DFT results

crystal; case; theory; remark; result
amorphous In-Ga-Zn oxide (In:Ga:Zn = 1:4:1); "O atom (bonded to 3 Ga; 2.43 Å from the defect) at interstitial H (charge -1; as H on metal; nearest metals Ga at 1.7 Å, Ga at 1.8 Å, Ga at 2.7 Å, Ga at 2.9 Å and Zn at 3.2 Å)"; r2SCAN; "such values missed their lab check; a learned potential made the glass; usually not the lowest form at this charge"; "¹⁷O quadrupolar coupling constant C_Q 5.60 MHz; electric field gradient asymmetry parameter 0.14"
amorphous InGaZnO_x (In/Ga/Zn molar ratio 3/2/1); "O atom (bonded to 2 In and 1 Ga; 2.58 Å from the defect) at interstitial H (charge +1; as a hydroxyl; nearest metals In at 2.6 Å, In at 2.7 Å, In at 2.7 Å, Ga at 2.8 Å and In at 3.0 Å)"; r2SCAN; "such values missed their lab check; a learned potential made the glass"; "¹⁷O quadrupolar coupling constant C_Q 3.42 MHz; electric field gradient asymmetry parameter 0.49"
amorphous Ga-Zn oxide (Ga:Zn = 1:1); "O atom (bonded to 1 Ga and 2 Zn; 1.57 Å from the defect) at interstitial H (charge +1; as a hydroxyl; nearest metals Zn at 2.5 Å, Ga at 2.5 Å, Ga at 2.5 Å, Ga at 2.6 Å and Zn at 2.8 Å)"; HSE06 on r²SCAN geometries; "such values missed their lab check; a learned potential made the glass; includes a lasting rearrangement of the glass"; ¹⁷O quadrupolar coupling constant C_Q -4.19 MHz
a-Ga-Zn-O (cation ratio Ga:Zn = 5:1); "O atom (bonded to 2 Ga and 1 Zn; 3.55 Å from the defect) at an O vacancy holding one H (charge -1; as H on metal; the missing O was bonded to 3 Ga; nearest metals Ga at 1.5 Å, Ga at 1.5 Å, Ga at 1.8 Å, Ga at 3.3 Å and Ga at 3.5 Å)"; HSE06 on r²SCAN geometries; "such values missed their lab check; a learned potential made the glass; metals trap two of the electrons"; ¹⁷O quadrupolar coupling constant C_Q 6.41 MHz